Calculated properties

When a (10-1)-oriented surface of monoclinic Sr3In2UO9 (space group P2_1/c, no. 14) is calculated with r2SCAN, the surface energy is 1.10 J m⁻².

When Ac5C2Br9 (space group P-1) is calculated with r2SCAN, the calculated Eg is 1.76 eV.

We ran r2SCAN on a neutral vacancy on the O sublattice in orthorhombic SrLu2O4 (strontium lutetium oxide) (space group Pnma, no. 62) and found that its change in total supercell magnetisation on introducing a vacancy is 0.00 μB.

When a (0001)-oriented surface of rhombohedral ScInSe2 (space group R-3m, no. 166) is calculated with r²SCAN+rVV10, the surface energy is 0.24 J m⁻².

When tetragonal TiSnO4 (space group I4_1md, no. 109) is calculated with HSE06, the calculated direct band gap is 3.44 eV and the calculated SOC-corrected band gap is 3.44 eV.

We ran r2SCAN on a (001)-oriented surface of orthorhombic Ti6AlC4 (space group Cmcm, no. 63) and found that its surface energy is 1.99 J m⁻².

When tetragonal SmCu2Si2 (space group I4/mmm, no. 139) is calculated with r2SCAN (remark: 4f moments left out), the total magnetic moment per atom is 0.00 μB/atom.

We ran r2SCAN on Sc4GeSe3 (space group I4/mmm) (face: (0 0 1)) and found that its surface energy γ of the (001) face with its energetically favored termination is 0.51 J m⁻².

We ran r²SCAN+U+rVV10, quasi-harmonic to first order on triclinic Ni2SbAsO6 (space group P-1, no. 2) and found that its r2SCAN+U mean linear CTE at 300 K is 8.6 ppm/K, its r2SCAN+U mean CLTE, 300 K to 1000 K is 10.0 ppm/K, its r2SCAN+U Grüneisen parameter γ at 300 K is 1.08 and its αK_T at 300 K from r²SCAN+U is 3.16 MPa/K.

When a (0001)-oriented surface of rhombohedral Ba2MgB6O12 (space group R-3, no. 148) is calculated with r2SCAN, the surface energy is 0.56 J m⁻².

We ran G0W0 with spin-orbit coupling on Hg2CdI6 (space group C2/c) and found that its calculated Eg is 2.85 eV.

When a (110)-oriented surface of monoclinic Na2FeF5 (space group C2/c, no. 15) is calculated with r2SCAN, the surface energy is 0.43 J m⁻².